Computed values

cubic Y₃KF₁₀ by r²SCAN → phonon free energy F_ph(50 K) 47 meV per atom, phonon free energy F_ph(100 K) 45 meV per atom, phonon free energy F_ph(200 K) 32 meV per atom, phonon free energy F_ph(298 K) 10 meV per atom, phonon free energy F_ph(600 K) -96 meV per atom, phonon free energy F_ph(1000 K) -295 meV per atom
Cs2U2O7 (C2/m) by r²SCAN → mean Cs on-site force constant 35 N/m, mean U on-site force constant 681 N/m, mean O on-site force constant 170 N/m
PbNa₄Ge₂S₆ (C2), at a temperature of 300 K by r²SCAN → a-axis κ_ph within one 100 nm crystallite 0.76 W/(m·K), κ_L along b in a single 100 nm grain 0.69 W/(m·K), phonon thermal conductivity in the c direction inside one 100 nm grain 0.89 W/(m·K)
Cu2MnGeS4 (Pmn21) by r²SCAN → root-mean-square displacement of Cu along one axis at 0 K 0.053 Å, root-mean-square displacement of Mn along one axis at 0 K 0.051 Å, root-mean-square displacement of Ge along one axis at 0 K 0.041 Å, root-mean-square displacement of S along one axis at 0 K 0.051 Å
WAl₂O₆ (P-31m) by r²SCAN → phonon free energy F_ph(50 K) 85 meV per atom, phonon free energy F_ph(100 K) 85 meV per atom, phonon free energy F_ph(200 K) 81 meV per atom, phonon free energy F_ph(298 K) 71 meV per atom, phonon free energy F_ph(600 K) 9 meV per atom, phonon free energy F_ph(1000 K) -127 meV per atom
Nb₃S₅ (P1), n-type carriers by HSE06+SOC → Seebeck coefficient α for a doping density of 1e+18/cm³ at 600 K 50 uV/K, Seebeck coefficient α for a doping density of 1e+19/cm³ at 600 K 48 uV/K, Seebeck coefficient α for a doping density of 1e+20/cm³ at 600 K 30 uV/K, Seebeck coefficient α for a doping density of 1e+21/cm³ at 600 K -38 uV/K
ordered Hg₀.₅Zn₀.₅Se (P-4m2) by r²SCAN+SOC (remark: The undoped crystal's own electrons and holes change the coefficient by 10 μV/K or more up to 10¹⁸ per cm³ at 600 K and up to 10¹⁹ at 900 K, and the second set's often at heavier doping and lower temperature too. Those values, of which some even have their sign reversed, hang on the gap, and on giving electrons and holes the same relaxation time. r2SCAN usually makes a gap too narrow. HSE06 gives these bands a gap of 0.79 eV) → S_a (undoped, 300 K) -437 uV/K, S_a (undoped, 600 K) -229 uV/K, S_a (undoped, 900 K) -156 uV/K, intrinsic Seebeck coefficient along the c axis at 300 K -457 uV/K, intrinsic Seebeck coefficient along the c axis at 600 K -226 uV/K, intrinsic Seebeck coefficient along the c axis at 900 K -154 uV/K
Sr2HoMoO6 (P21/c) by r²SCAN+U and HSE06 → high-frequency dielectric constant 4.51, phonon contribution to the static permittivity 23.1, refractive index n 2.12, n_max − n_min 0.044, normal-incidence reflectivity from ε_∞ 0.129, high-frequency polarizability α_∞ 17.8 Å³ per formula unit